Computed values

compound & space group & case & method & calculated band gap [eV] & experimental value \\
\hline
cubic Ar & #225 & at 4.5 GPa & r2SCAN+D3(BJ) & 10.2 & Ar (solid, Fm-3m) at ambient pressure: band gap 14.16 eV \\
orthorhombic Hf$_{3}$MoCo$_{2}$Ge$_{3}$ & #38 & - & HSE06 & 0.0 & - \\